compound; symmetry; case; functional; remark; result
Al3As5BIn; R3m; [11-20]–[1-100] shear strain: +2.25%; DFT (r2SCAN); doubtful: the k-mesh, or the interpolation on it, may be too coarse; "strain-induced change in total energy 1.216 meV atom⁻¹; τ_shear 0.828 GPa"
CoIn2TiO6; R3; +1.5% biaxial strain in the (0001) plane; PET-OMat-S (machine-learned potential); -; "strain-induced change in total energy 5.250 meV atom⁻¹; average in-plane stress (σ_xx + σ_yy)/2 (tensile > 0) 4.564 GPa"
AlLaO6Pt; P312; (10-10) plane strained biaxially by -1%; MACE-MPA-0 (machine-learned potential); -; "strain-induced change in total energy 1.499 meV atom⁻¹; average in-plane stress (σ_xx + σ_yy)/2 (tensile > 0) -1.821 GPa"
ordered Mg0.25Cd0.25Zn0.25Hg0.25Te; Pmm2; ε_[010] = +1%, uniaxial; PET-MAD-S 1.6 (machine-learned potential); -; "strain-induced change in total energy 0.444 meV atom⁻¹; stress along the uniaxial loading direction (positive for tension) 0.424 GPa"
H2O6P2Zr; P-3m1; (0001) plane strained biaxially by -1.6%; rev-vdW-DF2; -; "strain-induced change in total energy 4.205 meV atom⁻¹; average in-plane stress (σ_xx + σ_yy)/2 (tensile > 0) -3.220 GPa"
Mo2O3; R-3c; +2% uniaxial strain along [11-20], other dimensions held; PET-MAD-S 1.6 (machine-learned potential); -; "strain-induced change in total energy 4.563 meV atom⁻¹; stress along the uniaxial loading direction (positive for tension) 6.819 GPa"
BaIrGeO6; P312; +1% biaxial strain in the (0001) plane; MACE-MPA-0 (machine-learned potential); -; "strain-induced change in total energy 1.735 meV atom⁻¹; average in-plane stress (σ_xx + σ_yy)/2 (tensile > 0) 1.814 GPa"
Ag2CuNiO4; P2/m; (001) plane strained biaxially by +0.5%; CHGNet 0.3.0 (machine-learned potential); -; "strain-induced change in total energy 0.304 meV atom⁻¹; average in-plane stress (σ_xx + σ_yy)/2 (tensile > 0) 0.824 GPa"